With r2SCAN+U shifted to the HSE06 gap, we obtain for BiCrSnO6 in P42nm a zero-frequency electronic refractive index of 2.22, a high-frequency dielectric constant ε_∞ of 4.94, a RI at 589 nm of 2.35, a Δn (long-wavelength limit) of 0.155, a Δn(589 nm) of 0.151 and an energy at which direct absorption first reaches 1 per micrometre of 2.68 eV.
Calculations on HgHfS2 in P3m1 with r2SCAN+rVV10 shifted to the HSE06 gap yield a zero-frequency electronic refractive index of 3.19, a high-frequency dielectric constant ε_∞ of 10.2, a RI at 589 nm of 3.34, a Δn (long-wavelength limit) of 0.113, a Δn(589 nm) of 0.727 and an energy at which direct absorption first reaches 1 per micrometre of 0.63 eV.
With r2SCAN shifted to the HSE06 gap, we obtain for BaAcTcN4 in P21/m a zero-frequency electronic refractive index of 2.42, a high-frequency dielectric constant ε_∞ of 5.85, a RI at 589 nm of 2.57, a Δn (long-wavelength limit) of 0.102, a Δn(589 nm) of 0.120 and a ν_d of 11.
Calculations on CsSbS2 in P21/c with r2SCAN+rVV10 shifted to the HSE06 gap yield a zero-frequency electronic refractive index of 2.38, a high-frequency dielectric constant ε_∞ of 5.67, a RI at 589 nm of 2.59, a Δn (long-wavelength limit) of 0.327, a Δn(589 nm) of 0.472 and a ν_d of 7.2.
Calculations on PbBi4Te7 in P-3m1 with r2SCAN+rVV10 shifted to the HSE06 gap yield a zero-frequency electronic refractive index of 4.95, a high-frequency dielectric constant ε_∞ of 24.5, a RI at 589 nm of 7.46, a Δn (long-wavelength limit) of 0.180, a Δn(589 nm) of 1.033 and an energy at which direct absorption first reaches 1 per micrometre of 1.11 eV.
With r2SCAN shifted to the HSE06 gap + spin-orbit coupling, we obtain for LiBaBi in P63/mmc a zero-frequency electronic refractive index of 3.27, a high-frequency dielectric constant ε_∞ of 10.7, a RI at 589 nm of 4.06, a Δn (long-wavelength limit) of 0.290, a Δn(589 nm) of 0.510 and an energy at which direct absorption first reaches 1 per micrometre of 0.72 eV.
Calculations on Rb2MoOBr5 in I4mm with r2SCAN+U+rVV10 shifted to the HSE06 gap yield a zero-frequency electronic refractive index of 1.94, a high-frequency dielectric constant ε_∞ of 3.77, a RI at 589 nm of 2.05, a Δn (long-wavelength limit) of 0.018, a Δn(589 nm) of 0.012 and an energy at which direct absorption first reaches 1 per micrometre of 2.65 eV.
Calculations on Rb2NpZrO6 in Fm-3m with r2SCAN shifted to the HSE06 gap yield a zero-frequency electronic refractive index of 2.12, a high-frequency dielectric constant ε_∞ of 4.50, a RI at 589 nm of 2.20, a ν_d of 19, an energy at which direct absorption first reaches 1 per micrometre of 4.06 eV and a calculated excess of the optical onset over the energy gap of 0.48 eV.
With r2SCAN+rVV10 shifted to the HSE06 gap, we obtain for Sn5(BF4)F9 in P21/c a zero-frequency electronic refractive index of 1.74, a high-frequency dielectric constant ε_∞ of 3.04, a RI at 589 nm of 1.79, a Δn (long-wavelength limit) of 0.012, a Δn(589 nm) of 0.016 and a ν_d of 26.
With r2SCAN+rVV10 shifted to the HSE06 gap, we obtain for KLiBaBr4 in P21/m a zero-frequency electronic refractive index of 1.76, a high-frequency dielectric constant ε_∞ of 3.09, a RI at 589 nm of 1.79, a Δn (long-wavelength limit) of 0.028, a Δn(589 nm) of 0.029 and a ν_d of 35.
With r2SCAN+rVV10 shifted to the HSE06 gap, we obtain for RbGdSiSe4 in P21 a zero-frequency electronic refractive index of 2.29, a high-frequency dielectric constant ε_∞ of 5.23, a RI at 589 nm of 2.40, a Δn (long-wavelength limit) of 0.105, a Δn(589 nm) of 0.137 and a ν_d of 14.
With r2SCAN+rVV10 shifted to the HSE06 gap, we obtain for NH4In(C2O4)2·2H2O in P6222 a zero-frequency electronic refractive index of 1.53, a high-frequency dielectric constant ε_∞ of 2.33, a RI at 589 nm of 1.54, a Δn (long-wavelength limit) of 0.045, a Δn(589 nm) of 0.046 and a ν_d of 51.
Calculations on C6H5N2O6Rb in P21/c with r2SCAN+rVV10 shifted to the HSE06 gap yield a zero-frequency electronic refractive index of 1.93, a high-frequency dielectric constant ε_∞ of 3.72, a RI at 589 nm of 2.12, a Δn (long-wavelength limit) of 0.762, a Δn(589 nm) of 1.113 and an energy at which direct absorption first reaches 1 per micrometre of 2.92 eV.
With r2SCAN shifted to the HSE06 gap, we obtain for In2TiO5 in Cmcm a zero-frequency electronic refractive index of 2.03, a high-frequency dielectric constant ε_∞ of 4.11, a RI at 589 nm of 2.09, a Δn (long-wavelength limit) of 0.054, a Δn(589 nm) of 0.059 and a ν_d of 24.
With r2SCAN shifted to the HSE06 gap, we obtain for BiOF in P21/c a zero-frequency electronic refractive index of 2.04, a high-frequency dielectric constant ε_∞ of 4.16, a RI at 589 nm of 2.10, a Δn (long-wavelength limit) of 0.042, a Δn(589 nm) of 0.049 and a ν_d of 24. In the lab, BiOF (zavaritskite, P4/nmm) shows a refractive index of 2.213 (at 589 nm).
With r2SCAN+rVV10 shifted to the HSE06 gap, we obtain for Rb3ErY2Se6 in C2/m a zero-frequency electronic refractive index of 2.25, a high-frequency dielectric constant ε_∞ of 5.07, a RI at 589 nm of 2.38, a Δn (long-wavelength limit) of 0.096, a Δn(589 nm) of 0.132 and a ν_d of 12.